With r²SCAN, we obtain for CeIn (space group No. 47) a formation energy from the elements of -0.54 eV/atom. Calculations on KO2Tl (space group No. 166) with HSE yield a calculated direct band gap of 2.20 eV. Calculations on D019 CdMg3 with r²SCAN yield a calculated electronic band gap of 0.00 eV. Calculations on beta″-Al3Mg with r²SCAN yield a net magnetic moment μ of 0.00 Bohr magnetons per atom. Calculations on LiBaAs (space group P-6m2) with r²SCAN yield a calculated density of 4.46 g/cm^3, a decomposition energy (negative if stable) of 44 meV/atom and a cohesive energy of 3.30 eV/atom. Calculations on AgInMg2S4 (space group No. 8) with AMSET (r2SCAN's bands fitted to HSE06's, with spin-orbit coupling) yield an AMSET-calculated hole mobility μh at 300 K of 9.3 cm²/(V s), a peak thermoelectric power factor (PF) for holes calculated with AMSET at 300 K of 11.4 μW/(cm K²), a thermoelectric power from AMSET for 10¹⁹ holes/cm³ at 300 K of 404 μV/K, an electrical conductivity σ computed with AMSET for 10¹⁹ cm⁻³ hole doping at 300 K of 16 S/cm, a maximum p-type thermoelectric figure of merit at 300 K (assumed κL) of 0.28 and a second-best-axis μp at 300 K computed with AMSET of 3 cm²/(V s). Calculations on InO2Rb (space group No. 166) with HSE yield a formation energy from the elements of -1.51 eV/atom. Calculations on SrPtAl3 (space group I4mm) with r²SCAN yield a calculated electronic band gap of 0.00 eV.